Task: estimate the hybrid DFT (HSE06) result for a Ta_Zr center in Hf3Zr3FeBi2 (P-62m) (16.7% Ta-doped).
Answer: density of electronic states g(E) within roughly 0.4 eV on either side of the Fermi level 0.499 states/eV per atom

Q: What does DFT (r2SCAN) give for a Ta_Nb center (3-fold site) in niobium nitride (P-62m) (substituted fraction x = 1/18)?
A: The density of electronic states g(E) within roughly 0.4 eV on either side of the Fermi level is 0.136 states/eV per atom.

Q: What does hybrid DFT (HSE06) give for Ba substituting for Rb in Rb2K2CdP2 (R-3m) (1 in 8)?
A: The substitutional energy is -0.3 eV.

Task: estimate the r2SCAN+rVV10 result for a neutral V_Se center (site 2 of 2) in Pb5S2Se2Te (Cm) (30-atom host supercell, chemical potentials taken from the elemental phases) (remark: doubtful: it includes the strain energy of another functional's geometry).
Answer: formation energy E_f 2.7 eV

Task: estimate the DFT (PBEsol) result for a neutral Au interstitial in CaAuAl (Pnma) (24-atom cell, from the pure elements).
Answer: formation energy E_f 1.2 eV

Q: What does DFT (PBEsol) give for a neutral V_Y center in Y2Pt2In3 (C2/m) (28-atom host supercell, chemical potentials taken from the elemental phases)?
A: The formation energy E_f is 3.2 eV.

Task: estimate the DFT (r2SCAN) result for a P_O center (next to 1 W) in wolframite-type magnesium tungstate (substituted fraction x = 1/16).
Answer: substitutional energy 7.2 eV

Task: estimate the DFT (LDA) result for a neutral V_Sb center (next to 1 Al and 3 Ga) in Ga3AlP2Sb2 (Pm) (32-atom host supercell, chemical potentials taken from the elemental phases) (remark: doubtful: it includes the strain energy of another functional's geometry).
Answer: formation energy E_f 2.8 eV

Task: estimate the r2SCAN+rVV10 result for the (100) surface of CaZn2GaAl (Imm2) (10.2 Å film) (remark: doubtful: it includes the strain energy of another functional's geometry).
Answer: specific surface energy 1.3 J/m²

Q: What does DFT (PBEsol) give for the (001) surface of Sc5Rh6Ga (Immm) (6.7 Å film)?
A: The E_vac − EF is 4.2 eV.

Task: estimate the MS-PBEl result for a Te_Cl center (site 1 of 2) in Cs4AuHCl2 (P2/m) (substituted fraction x = 1/8).
Answer: total spin moment ms of the cell 1 μB and largest local magnetic moment (spin contribution) 0.416 μB

Task: estimate the MACE-MPA-0 (machine-learned potential) result for a neutral V_Hg center (site 3 of 3) in Hg3Zn5S8 (Pm) (32-atom host supercell, chemical potentials taken from the elemental phases).
Answer: formation energy E_f 1.7 eV

Q: What does vdW-DF2 give for Pb substituting for Ag in Ca2IrAgC (P4/mmm) (1 in 6)?
A: The density of electronic states g(E) within roughly 0.4 eV on either side of the Fermi level is 0.369 states/eV per atom.

Task: estimate the r2SCAN+D3(BJ) result for HfSnS3Se (Pm).
Answer: V/N 24 Å³/atom

Task: estimate the r2SCAN+D3(BJ) result for the (11-20) surface of 2H-YCuO2 (P63/mmc) (8.8 Å film).
Answer: conduction band minimum below the vacuum level 1.6 eV

Q: What does r2SCAN+rVV10 give for TiRhCoZn(110) (F-43m) (film 10.4 angstroms in thickness)?
A: The density of electronic states g(E) within roughly 0.2 eV on either side of the Fermi level is 0.593 states/eV per atom.